Simulation summary

According to B2GP-PLYP-D3(BJ)//ωB97X-D3(BJ), the gas-phase DEA channel Si(NCO)3 + e⁻ → Si(NCO)2 + NCO⁻ (remark: not checked against measurements) has a thermochemical threshold energy at 0 K of -0.19 eV. According to rev-vdW-DF2//PBE0-D3(BJ), the gas-phase reaction IrF5 → IrF4 + F (remark: not checked against measurements) has a reaction enthalpy at 298 K of 231.9 kJ/mol. According to r²SCAN+rVV10, the 180° domain wall on (10-10) in wurtzite CuI (the zigzag inversion boundary IDB*) (remark: this method missed its lab check) has an expansion across the wall of -22 pm. According to DLPNO-CCSD(T)/CBS//B3LYP-D4 plus ωB97M-V/SMD solvation, the aqueous cleavage of the Si-N bond of SiF3-N(SiH3)2 (a cluster model of silicon nitride) by HF (3 further explicit waters, etchant at 1 mol/L, associative path) (remark: this method missed its lab check) has a Gibbs energy of the third intermediate relative to the separated reactants (adduct, 25 °C) of -21.8 kJ/mol, a Gibbs energy of the fourth transition state relative to the separated reactants (Si-N breaks, 25 °C) of -10.3 kJ/mol and a Gibbs energy of the product complex relative to the separated reactants (25 °C) of -35.3 kJ/mol. According to HSE06 on r²SCAN+rVV10 geometries, HfO2 in the polar orthorhombic Pca2_1 phase (polar-phase (111) in-plane lattice, ε_∥ = -1%, this phase in its lowest-energy epitaxial orientation) (remark: not checked against measurements) has an energy relative to the polar Pca21 film of 0.0 meV per formula unit. According to PBEsol on r²SCAN+rVV10 geometries, CaHfO3 in its perovskite form (film orientation (110), biaxial strain -2%, space group Pnma (No. 62), pseudocubic frame with a ≤ b) (remark: this method missed its lab check) has an optical permittivity along a of 4.48, an optical permittivity along b of 4.48 and an optical permittivity along c of 4.37. At the r²SCAN with half a core hole level, an O atom (of a hydroxyl; neighbours Ga at 1.91 Å (which has 4 O), Zn at 2.00 Å (4 O); H at 0.968 Å; 0.97 Å from the defect) at interstitial H (charge +1; as a hydroxyl; nearest metals Ga at 2.4 Å, Zn at 2.5 Å, Ga at 3.2 Å, In at 3.3 Å and In at 3.6 Å) in amorphous oxide with a metal composition of In:Ga:Zn = 1:1:2 (smeared by 1 eV, energy axis anchored to the peak position measured for ZnO) (remark: not checked against measurements; a learned potential made the glass) shows a peak cross-section of the O K-edge absorption (the only peak) of 1.58 Mb. At the r²SCAN-D4//ωB97X-D3(BJ) level, the ionizing electron collision that splits a free NiH molecule to give H + Ni⁺ + 2e (remark: not checked against measurements; the double hybrid and the other functionals disagree) shows a thermochemical threshold energy at 0 K of 11.08 eV. According to transition-state theory on ωB97M-V//r²SCAN+rVV10, the reaction O-Hf(NEtMe)2(OH)* + H2O → O-Hf(NEtMe)(OH)2* + HNEtMe (co-reactant's ligand exchange; following O-H* + Hf(NEtMe)4 → O-Hf(NEtMe)3* + HNEtMe and then O-Hf(NEtMe)3* + H2O → O-Hf(NEtMe)2(OH)* + HNEtMe; the grafted Hf is bonded to one O and one OH of the surface) on SiO2(101) surface (α-cristobalite) bearing 4.9 OH/nm² as single silanols (slab model with a 1.63 nm² lateral cell) (remark: r2SCAN+rVV10 missed its lab check on barriers; a lower path may exist) has a log10 of the rate of crossing the barrier in s⁻¹ (from the gas at 1 Torr, per free site, 100 °C) of 4.9, a log10 of the rate of crossing the barrier in s⁻¹ (from the gas at 1 Torr, per free site, 200 °C) of 4.2, a log10 of the rate of crossing the barrier in s⁻¹ (from the gas at 1 Torr, per free site, 300 °C) of 3.7, a log10 of the rate of crossing the barrier in s⁻¹ (from the gas at 1 Torr, per free site, 400 °C) of 3.4, a log10 of the rate constant of crossing the barrier in s⁻¹ (from the adsorbed state, 100 °C) of 6.5 and a log10 of the rate constant of crossing the barrier in s⁻¹ (from the adsorbed state, 200 °C) of 7.7. According to RPBE//r²SCAN+rVV10, the reaction Mo(PhEt)2 → C16H19Mo* + H* (by C-H scission, with the H going to the surface's N; Mo(PhEt)2 = bis(ethylbenzene)molybdenum) on bare TiN(100) surface (1.16 nm² of surface per supercell) (remark: r2SCAN+rVV10 missed its lab check on barriers; a structure isn't fully relaxed; crowded by its periodic images) has a transition-state energy (relative to the separated reactants) of 2.04 eV. At the LC-ωPBE-D3(BJ)/SMD//B3LYP-D4 level, the aqueous cleavage of the Si-Si bond of Si(OH)-Si at a corner of a ten-atom cage cut from silicon and capped with H, as on a (111) face (a cluster model of silicon) by F⁻ (plus 3 explicit H2O, etchant conc. 1 M, proceeding associatively) (remark: this method missed its lab check) shows a Gibbs energy of the reactant complex relative to the separated reactants (25 °C) of 21.2 kJ/mol, a Gibbs energy of the first transition state relative to the separated reactants (Si-F forms, 25 °C) of 54.2 kJ/mol, a Gibbs energy of the first intermediate relative to the separated reactants (adduct, 25 °C) of 48.5 kJ/mol, a Gibbs energy of the second intermediate relative to the separated reactants (with the bond broken and a new group on the center, 25 °C) of 75.8 kJ/mol, a Gibbs energy of the third transition state relative to the separated reactants (H transfer, 25 °C) of 90.7 kJ/mol and a Gibbs energy of the product complex relative to the separated reactants (25 °C) of -27.0 kJ/mol. According to HSE06, a vacancy of O next to a vacancy of O in monoclinic ZrO2 in P21/c (charge -1, spin 1/2, on the O site with 4 Zr at a mean 2.21 Å and the O site with 4 Zr at a mean 2.21 Å, about Ci symmetry, nucleus: Zr with 6 O at 2.05 to 2.29 Å, 3.36 Å from the atom with the most spin, mean of 2 alike) (remark: hardly checked against measurements for such a metal; much of the isotropic part may be the PAW potential's error; the isotropic part is numerically unsure by about 3 MHz; the orbital term is left out, and may be large; the isotropic part lacks core polarization) has an isotropic ⁹¹Zr hyperfine coupling a of 16.0 MHz. According to r2SCAN, ZrB2 in P6/mmm (AlB2-type structure, in shear on (10-10) along [0001], other stresses relaxed) has a strain normal to the plane (at 21% shear strain) of 3.5 %, a strain normal to the plane (at 24.5% shear strain) of 4.9 %, a strain normal to the plane (at 26.2% shear strain) of 6.3 % and a strain normal to the plane (at 27.1% shear strain) of 7.0 %. At the HSE06 level, interstitial oxygen in amorphous indium gallium zinc oxide (In:Ga:Zn = 2:3:1) (where at net charge 0 the defect is a peroxide dumbbell, its two O ends bound to In at 2.11/2.17 Å and 2.12/2.12 Å respectively) (remark: a learned potential made the glass; not checked against measurements, and a related check on crystals missed; one site in one model) shows a transition level above valence band (0/-2) of 1.19 eV. At the HSE06 level, near-interfacial H_i defect in an a-Al2O3/a-InGaZnO4 stack (amorphous InGaZnO4 layer, 0.4 Å away from interface 2, bonded to 1 oxygen when the charge is +1 and to 1 indium when it is -1, Fermi level at the top of the valence band of amorphous InGaZnO4, with respect to H2 molecules) (remark: one site in one model; not checked against measurements) shows a formation energy (charge +1) of -3.39 eV. According to PBEsol on r²SCAN geometries, Ga_Si at the (111) extrinsic stacking fault in SiC (carborundum) in No. 216 (charge state -1) (remark: not checked against measurements) has a segregation energy (on the site nearest the fault plane, negative if bound, from the side of the polar fault on which the guest's energy is lower) of 0.102 eV and a segregation energy (on the lowest site near the fault, negative if bound, from the side of the polar fault on which the guest's energy is lower) of -0.020 eV.